Calculated properties

monoclinic Mo3Cr2N6 (Cm)
functional: r2SCAN
bulk elastic modulus: 278 GPa